DFT results

1. tetragonal SrTiO3(001) (clean, TiO2-terminated), etch step CH3F(g) → CH3 (on 1 O) + F (on 1 Ti) (CH3F breaking its C-F bond), periodic surface cell, 1.21 nm² in area: rev-vdW-DF2//r²SCAN+rVV10 (remark: not checked against measurements) energy of adsorption before the reaction step (negative if bound) -0.55 eV, ΔE from the separated reactants to the product -1.59 eV
2. Si(100)-(2×1):F with one F on each dimer atom, etch step (*Ge)2(*GeF)SiF + HF(g) → (*Ge)2SiF2 + *GeHF (HF breaking the Si-Ge dimer bond; Ge in place of three of the site's Si neighbours), periodic surface cell, 1.18 nm² in area: rev-vdW-DF2//r²SCAN+rVV10 (remark: not checked against measurements) energy of adsorption before the reaction step (negative if bound) -0.38 eV, ΔE from the separated reactants to the product -1.44 eV
3. α-cristobalite SiO2(101) with 4.9 Si-CH3 per nm², etch step (*O)3Si(CH3) + H2O(g) → (*O)2Si(CH3)(OH) + *OH (H2O breaking the Si-O back bond), 1.63 nm² cell: HSE06-D3(BJ)//r²SCAN+rVV10 (remark: not checked against measurements) energy change on adsorption of the intact reactant (negative if bound) -0.32 eV, reaction energy ΔE_r (product relative to isolated reactants) 1.08 eV, relative energy of the product at the best site found (separated reactants as zero) 0.03 eV
4. hydroxylated wurtzite ZnO(10-10), with 3.0 terminal OH, 3.0 bridging OH and 3.0 H2O per nm², reaction O-H* + SiMe3(NMe2) → O-SiMe3* + HNMe2 (first ligand exchange), 1.34 nm² cell: ωB97M-V//r²SCAN+rVV10 (remark: not checked against measurements) energy of adsorption before reaction, with negative values for bound states -0.72 eV, reaction energy from separated reactants to separated products -0.49 eV, overall reaction energy at the best site found, separated reactants to separated products -0.90 eV, pre-desorption reaction energy, from separated reactants to adsorbed products -0.94 eV, desorption energy of the gas-phase product 0.45 eV
5. bare bixbyite In2O3(111), reaction HfCl4 → HfCl3* + Cl* (dissociative adsorption), 1.78 nm² cell: RPBE//r²SCAN+rVV10 (remark: not checked against measurements; other bonds change too) energy of adsorption before reaction, with negative values for bound states -0.81 eV, ΔE_rxn from the separated reactants to the product -0.82 eV
6. clean Si(001)-(2×1) surface, reaction PH3(g) → PH2* + H* (dissociative adsorption; PH2 goes to the Si atom and H to the Sn atom) at the two atoms of one dimer (bare Si and bare Sn), slab model with a 2.36 nm² lateral cell: r²SCAN+rVV10 (remark: not checked against measurements) energy of adsorption before reaction, with negative values for bound states -1.43 eV, ΔE_rxn from the separated reactants to the product -1.58 eV, energy change from the separated reactants to the product, at the best site located -1.70 eV
7. hydrogen-passivated germanium (111) surface, reaction SnH4(g) + H* → SnH3* + H2(g) (exchange with a surface group; the two bonds swap partners) at a surface Ge atom, slab model with a 1.25 nm² lateral cell: HSE06-D3(BJ)//r²SCAN+rVV10 with a ωB97M-V cluster correction (remark: not checked against measurements) energy of adsorption before reaction, with negative values for bound states -0.24 eV
8. 4H-polytype SiC(000-1) covered by H, reaction SiHCl(g) + H* → SiH2Cl* (insertion in a surface bond) at a surface C atom, slab model with a 0.98 nm² lateral cell: r²SCAN+rVV10 (remark: not checked against measurements) energy of adsorption before reaction, with negative values for bound states -0.41 eV, ΔE_rxn from the separated reactants to the product -2.65 eV
9. clean amorphous HfO2 surface, etch step CHF3(g) → CF2 (near the surface, with no covalent bond to it) + F (on 1 Hf) + H (on 1 O) (CHF3 breaking its C-F bond), periodic surface cell, 1.19 nm² in area: rev-vdW-DF2//r²SCAN+rVV10 (remark: not checked against measurements; one patch of a glass that a learned potential made) energy of adsorption before the reaction step (negative if bound) -0.70 eV, ΔE from the separated reactants to the product -0.40 eV
10. (0001)-oriented α-Al2O3 with a hydroxylated surface, 15.3 bridge-bonded OH per nm², reaction (O)2AlEt* + H2O → (O)2Al(OH)* + C2H6 (co-reactant's ligand exchange; following O-H* + AlEt3 → O-AlEt2* + C2H6 and then O-H* + O-AlEt2* → (O)2AlEt* + C2H6; the grafted Al is bonded to one Al, two O and one OH of the surface), slab model with a 1.37 nm² lateral cell: r²SCAN+rVV10 (remark: not checked against measurements) energy of adsorption before reaction, with negative values for bound states -0.69 eV, reaction energy from separated reactants to separated products -1.03 eV, overall reaction energy at the best site found, separated reactants to separated products -1.48 eV, pre-desorption reaction energy, from separated reactants to adsorbed products -1.32 eV, desorption energy of the gas-phase product 0.28 eV
11. clean Si(001)-(2×1) surface, reaction Si3H8(g) → SiH(SiH3)2* + H* (dissociative adsorption) at the two atoms of one dimer (bare Ge and bare Ge), slab model with a 2.36 nm² lateral cell: RPBE//r²SCAN+rVV10 (remark: not checked against measurements) energy of adsorption before reaction, with negative values for bound states 0.20 eV, ΔE_rxn from the separated reactants to the product -0.79 eV
12. beta-Si3N4 (0001) surface, 6.0 NH2/nm² + 6.0 NH/nm², reaction N-H* + Si(nPr)(OMe)3 → N-Si(nPr)(OMe)2* + MeOH (first ligand exchange), slab model with a 1.50 nm² lateral cell: RPBE//r²SCAN+rVV10 (remark: not checked against measurements) energy of adsorption before reaction, with negative values for bound states 0.27 eV, reaction energy from separated reactants to separated products 0.78 eV, overall reaction energy at the best site found, separated reactants to separated products 0.70 eV, pre-desorption reaction energy, from separated reactants to adsorbed products 0.83 eV, desorption energy of the gas-phase product -0.05 eV
13. clean Ag(111), etch step HBr(g) → Br (on 3 Ag) + H (on 3 Ag) (HBr breaking its H-Br bond), periodic surface cell, 1.15 nm² in area: rev-vdW-DF2//r²SCAN+rVV10 (remark: not checked against measurements) energy of adsorption before the reaction step (negative if bound) -0.21 eV, ΔE from the separated reactants to the product -0.92 eV
14. (110) facet of MgF2, ligand transfer F* + SiCl2(CH3)2 → Cl* + SiFCl(CH3)2, which hands Cl to a top Mg atom (originally bonded to 5 F), periodic surface cell, 1.58 nm² in area: RPBE//r²SCAN+rVV10 (remark: not checked against measurements) energy of adsorption before the reaction step (negative if bound) -0.02 eV, energy of the adsorbed product state with respect to the separated reactants 0.41 eV
15. bare TiO2 anatase (001), etch step Br2(g) → Br and Br, at the surface (Br2 breaking its Br-Br bond), periodic surface cell, 1.28 nm² in area: rev-vdW-DF2//r²SCAN+rVV10 (remark: not checked against measurements) energy of adsorption before the reaction step (negative if bound) -0.93 eV